With PBEsol, we obtain for a Li dopant on a Nb site (Li_Nb) in NbIr [P4/mmm, no. 123] (on 1 of 16 sublattice sites) an average DOS within approximately ±0.4 eV of the Fermi level of 0.836 states/eV per atom. With SevenNet-0 (machine-learned potential), we obtain for Ba₂IrO₄ [I4/mmm, no. 139] a V/N of 15.9 Å³ per atom. Calculations on EuRhAl4Ge2 [P4/mmm] with r2SCAN yield an average DOS within approximately ±0.4 eV of the Fermi level of 0.492 states/eV per atom, a spin polarisation near the Fermi level of 58.84 % and a maximum local spin moment of 6.490 Bohr magnetons. Calculations on the (100) face of FrLiPo [P4/nmm, no. 129] (15.4 Å thick layer) with HSE06 yield an average distance from each atom to its closest neighbor of 3.190 angstrom, an extent of the slab's atomic coordinates along the surface normal of 13.50 angstrom and a smallest interatomic separation of 2.836 angstrom. With PBEsol, we obtain for a neutral Ge vacancy in BaRh3Ge2 [Imma] (36-atom cell, from the pure elements) an E_form of 3.11 eV. Calculations on BaGeP₂ [I-42d, no. 122] with r2SCAN yield a CBM effective mass of 0.36 mₑ. With r2SCAN+rVV10, we obtain for Y₂RhAl₄Ge₂ [I4/mmm, no. 139] a V/N of 18.9 Å³ per atom. With HSE06, we obtain for a neutral Mo interstitial (Moᵢ) in Hf₅MoSi₄ [P4/m, no. 83] (30-atom supercell, elemental reference states) (remark: doubtful: it includes the strain energy of another functional's geometry) an E_form of 4.70 eV. Calculations on the (100) surface of Ti2VGe2 [P4/mbm] (6.5 Å film) with r2SCAN+D3(BJ)-ATM yield a work function of 4.03 eV. Calculations on the (001) face of Sc₂ZrN₃ [Immm, no. 71] (4.8 Å thick layer) with r2SCAN+D3(BJ) yield an average DOS within approximately ±0.2 eV of the Fermi level of 0.344 states/eV per atom. With vdW-DF2, we obtain for a C dopant on a S site (C_S) in Th3P4-type La₃S₄ (on 1 of 16 sublattice sites) (remark: doubtful: the average over energy may be far from the value at the Fermi level itself, and can even change the other way) an average DOS within approximately ±0.4 eV of the Fermi level of 0.665 states/eV per atom. With r2SCAN, we obtain for the (010) face of VNiSi [Pnma, no. 62] (3.5 Å thick layer) (remark: doubtful) a surface energy of 2.50 J m⁻². With HSE06, we obtain for the (001) face of Rb [I4/mmm, no. 139] (21.3 Å thick layer) (remark: doubtful: it includes the strain energy of another functional's geometry) a surface energy of 0.09 J m⁻². With r2SCAN+SOC, we obtain for Sc3Rh2Ag [P4/mmm] an average DOS within approximately ±0.4 eV of the Fermi level of 0.573 states/eV per atom. With HSE06+D3, we obtain for a freestanding sheet of MgAl₂Se₄ [R-3m, no. 166] (1-layer slab) a cleaving energy of 0.19 J m⁻². With HSE06, we obtain for the (110) face of Ca₂Sn₂AsP [P4mm, no. 99] (11.8 Å thick layer) (remark: doubtful: it includes the strain energy of another functional's geometry) a surface energy of 0.44 J m⁻². Calculations on a neutral In antisite on the P site (In_P) (site 7 of 7) in In₅Al₃P₇Sb [Pm, no. 6] (32-atom supercell, elemental reference states) with PBEsol (remark: doubtful) yield an E_form of 2.28 eV. Calculations on neutral interstitial C (Cᵢ) in Ba₂ScPbO₆ [Fm-3m, no. 225] (30 atoms/cell) with r2SCAN yield a maximum host-atom displacement Δr_max of 1.000 angstrom. With PBEsol, we obtain for a neutral missing Cu atom (v_Cu) in Ni₅Cu₄ [I4/mmm, no. 139] (27 atoms/cell) an average DOS within approximately ±0.4 eV of the Fermi level of 1.421 states/eV per atom, a spin polarisation near the Fermi level of -29.72 %, a net magnetic moment of the simulation cell (spin only) of 4.59 Bohr magnetons and a maximum local spin moment of 0.395 Bohr magnetons. With r2SCAN, we obtain for Ta2Ti4SnPb [C2] a formation energy of -0.13 eV atom⁻¹. Calculations on C15 NbCr₂ [Fd-3m, no. 227] with PBEsol yield an average DOS within approximately ±0.4 eV of the Fermi level of 1.127 states/eV per atom. Calculations on a Mg dopant on a Ti site (Mg_Ti) in beta′-TiCu₄ (on 1 of 6 sublattice sites) with r2SCAN yield a unit cell dimension a of 5.842 angstrom, a unit-cell parameter c of 3.615 angstrom, an avg. dopant–NN distance (12 neighbors) of 2.614 angstrom and a ΔV_atom/V_atom of 0.163 %. With RS-DDH, we obtain for a Se dopant on a Te site (Se_Te) (site 5 of 5) in Bi₄STe₅ [P1, no. 1] (on 1 of 15 sublattice sites) a calculated max. energy gap near E_F of 0.748 eV and a calculated HOMO-LUMO energy gap ΔE_HL of 0.748 eV. With PBEsol, we obtain for a neutral S vacancy in a sheet of Hf3S2SeTe3 (36-atom cell, from the pure elements) an E_form of 4.08 eV.